DFT results

With r2SCAN+rVV10, we obtain for the reaction Hf(OtBu)4 → C16H35HfO4* + H* (by C-H scission; Hf(OtBu)4 = tetrakis(tert-butoxo)hafnium) at a full inhibitor layer of 3-hexyne (bound by hexyne → C6H9* + ½ H2; 3.4 per nm²) on bare W(110) (1.48 nm² cell) a length of the reacting C–H bond in the transition-state structure of 1.64 Å, a length of the reacting H–W bond in the transition-state structure of 2.20 Å and a length of the reacting C–W bond in the transition-state structure of 2.44 Å.
With r2SCAN+rVV10, we obtain for the reaction Hf(NMe2)4 → C8H23HfN4* + H* (by C-H scission; Hf(NMe2)4 = tetrakis(dimethylamido)hafnium) at a full inhibitor layer of (dimethylamino)dimethyl(octyl)silane (bound by SiMe2(nOct)(NMe2) → SiC12H28N* + ½ H2; 1.3 per nm²) on clean Cu(111) surface (1.48 nm² cell) (remark: an unconfirmed saddle; the inhibitors move aside, over an unknown barrier) a length of the reacting C–H bond in the transition-state structure of 2.04 Å, a length of the reacting H–Cu bond in the transition-state structure of 1.86 Å and a length of the reacting C–Cu bond in the transition-state structure of 3.09 Å.